Computed values

## low-cristobalite SiO$_2$ (101) facet terminated by single silanols at 4.9/nm², B atom (in BCl; bonded to Cl, and to 2 O of the surface) of the adsorbed product of the step O-H* + O-BCl2* → (O)2BCl* + HCl (earlier: BCl3 binds at O-H and loses Cl as HCl), coverage 0.61 × 10¹⁴ cm⁻²
PBEsol ΔSCF on r2SCAN+rVV10 geometries results
remark: not checked against measurements; the product may have lower forms
B 1s chemical shift referenced to the boron atom bonded to 3 Cl in the free BCl$_3$ molecule: -0.68 eV

## Cl/Si(100)-(2×1) (1 ML, one Cl per dimer atom), B atom (in BH3; bonded to 3 H, and to 2 Si of the surface) of reacted BH3 (inserted into a surface Si-Si bond), coverage 0.85 × 10¹⁴ cm⁻²
r2SCAN ΔSCF on r2SCAN+rVV10 geometries results
remark: not checked against measurements; other products may be lower
B 1s chemical shift referenced to the boron atom bonded to 3 H in the free BH$_3$ molecule: -4.07 eV
initial-state part of BE(B 1s) − BE(1s of B bonded to 3 H in BH$_3$ gas): -0.02 eV
B 1s core-level shift minus its initial-state part, relative to B bonded to 3 H in gas-phase BH$_3$: -4.05 eV